Calculations on cubic antiperovskite Ba₃SnO with r²SCAN+rVV10 yield a volumetric mass density of 5.65 g/cm^3, a decomposition energy ΔEd (compound minus competing phases) of -69 meV/atom, a crystal binding energy relative to isolated atoms of 4.27 eV/atom and a D(EF) of 0.02 per eV per atom.
Calculations on Cs1 Lu1 Se2 [P6₃/mmc, No. 194] with HSE yield a computed direct gap Eg^dir of 3.37 eV.
Calculations on Si: silicon with 1 Al, 1 Si and 1 H added, in charge state +2, structure c7b8d5 with our DFT code (PBEsol) yield a net change in energy since the start of -0.68 eV.
With HSE06 with PBEsol spin-orbit and vibrational shifts, we obtain for CuScO₂ grown in a hydrogen ambient (10^−2 bar, 1100 °C, anion share 0.53, Cu share 1) with Mg at a doping level of 10^20.07 cm⁻³ and given a post-growth anneal at 775 °C (remark: hydrogen from H2 or its compound with the anion, whichever gives it the lower chemical potential) an acceptor transition level relative to the VBM of 0.256 eV.
Calculations on the F–Si–O–Si–NH₂ dimer configuration under −1% strain with VASP (PBE, half hole) yield a N 1s XPS peak shift of -0.34 eV.
Calculations on Mg2Zn5Ge4TeO18 [P3] with GGA-PBEsol yield a hydrogenic donor binding energy of 22.77 meV, an effective Bohr radius of a hydrogenic donor of 22.4 Å and a static dielectric constant for point-charge screening of 14.1.
With r²SCAN, we obtain for thortveitite-type dicalcium diarsenate [C2/m, No. 12] a magnetic moment per atom of 0.00 μ_B/atom.
Calculations on Cl13 Cs3 Li2 Pb2 [C2, No. 5] with r²SCAN+rVV10 yield a magnetic moment per atom of 0.00 μ_B/atom.
Calculations on Cl7 Hg2 Pd1 [P1̄, No. 2] with r²SCAN+rVV10 yield a magnetic moment per atom of 0.00 μ_B/atom.
Calculations on Co1 H2 O4 Rh1 [C2/m, No. 12] with r²SCAN+rVV10 yield a volumetric mass density of 5.67 g/cm^3, a decomposition energy ΔEd (compound minus competing phases) of 44 meV/atom and a crystal binding energy relative to isolated atoms of 4.49 eV/atom.
With r²SCAN, we obtain for a 0.5% tensile-strained H/Si₁Ge₁Si₁/H film with an electron doping level of 4×10¹² cm⁻² a ΔEg (Stark) of -19 meV, a VG of 1.44 V and a capacitance-equivalent thickness (CET) of 1.84 nm.
Calculations on NiSe₂ (nickel diselenide) [Fd3̄m, No. 227] with r²SCAN+rVV10 yield a magnetic moment per atom of 0.00 μ_B/atom.
With vdW-DF-cx, we obtain for ilmenite-type TiSnO₃ [R3̄, No. 148] a magnetic moment per atom of 0.00 μ_B/atom.
Calculations on B2 YZn [Pm-3m] with r²SCAN+rVV10, with faces that PET-OMat relaxed and DFT didn't yield a formation energy ΔEf of a 5 nm nanocrystal, based on slabs optimized with a machine-learning force field alone of -0.220 eV/atom.
Calculations on Cs2 Pd2 Pt1 [P3m1, No. 156] with r²SCAN yield a computed Eg of 0.00 eV.
Calculations on WS₂–MoS₂ alloy (25% MoS₂) doped with Nb to 10^20.62 cm⁻³, grown at 1000 °C, anion share 1 and a hydrogen partial pressure of 10^−4 bar, with a post-growth anneal at 675 °C with our DFT code (r²SCAN) (remark: hydrogen from H2 or its compound with the anion, whichever gives it the lower chemical potential) yield a base-10 logarithm of the hole concentration per cm³ of 20.62 and a dopant chemical potential relative to saturation of -0.00437 eV.
Calculations on Cu4 La4 O4 S1 Se3 [P4mm, No. 99] with r²SCAN yield a formation enthalpy of -2.23 eV/atom.
Calculations on the In₂PAs-on-GaInAs₂ stack (GaInAs₂ strain +0%, cation-first sequence) with our DFT code (PBE) (remark: positive if it keeps its carrier in the second material) yield a ΔEv of 0.145 eV and a conduction band discontinuity of 0.157 eV.
With r²SCAN+rVV10, we obtain for Al2 Mg1 Se4 [I4̄, No. 82] a magnetic moment per atom of 0.00 μ_B/atom.
With r²SCAN+rVV10, we obtain for the In1 Pt1 Ti1 (100) surface [F4̄3m, No. 216] a γ_surf of 1.56 J m-2.
With r²SCAN, we obtain for Pd3Pb2Te2 [Pmmn] a formation enthalpy of -0.41 eV/atom.
Calculations on CrB-type tungsten monoboride with r²SCAN yield a formation enthalpy of -0.36 eV/atom. As measured, WB (α, tetragonal Bg α-MoB-type, I41/amd) has a formation enthalpy of -63 kJ/mol (298 K).
Calculations on Cu2 Se4 Si1 Sr1 [Ama2, No. 40] with HSE yield a computed Eg of 2.39 eV.
Calculations on Na2ZrF6 [Immm] with r²SCAN yield a computed direct gap Eg^dir of 6.42 eV.
Calculations on the Cl6 Er1 La1 (101̄0) surface [P3̄, No. 147] with r²SCAN+rVV10 yield a CO adsorption energy with the functional used in this calculation of -0.52 eV.
With r²SCAN, we obtain for K1 La1 O4 Pt1 [P4̄2₁m, No. 113] a V/N of 14.9 A^3/atom.
With r²SCAN+U, we obtain for Cr1 K3 Mn1 O8 [R3m, No. 160] a formation enthalpy of -1.75 eV/atom.
Calculations on Ge1 I2 Y2 [R3̄m, No. 166] with r²SCAN+rVV10 yield a sliding barrier ΔE_slide of 1.21 meV Å⁻².
Calculations on BAs with Be impurities at 10^18.25 cm⁻³, grown at 900 °C under conditions corresponding to 1 on a scale from anion-poor (0) to anion-rich (1) with VASP (PBEsol with hybrid band edges) (remark: an upper limit) yield a log₁₀ of the charge carried by compensating defects in e per cm³ of 12.
With r²SCAN, we obtain for BaBrCl (barium bromochloride) [P4/nmm, No. 129] a magnetic moment per atom of 0.00 μ_B/atom.
With r²SCAN, we obtain for the Ge2 Ho1 Ni2 (103) surface [I4/mmm, No. 139] a r2SCAN energy change on adsorption of H₂ without dissociation of -0.25 eV.
Calculations on Lu2Hf [C2/m] with r²SCAN yield a formation enthalpy of 0.06 eV/atom.